With r2SCAN, we obtain for a slab model of the (100) surface of Ru2Co3 (around 11 Å thick, {211} surface in the parent cubic setting, substitutional Cu on the outermost Ru sites) a net spin moment of 1.27 Bohr magnetons per atom.
Calculations on Ti3Cu4Al2 in #164 with LDA yield a net spin moment of 0.13 Bohr magnetons per atom.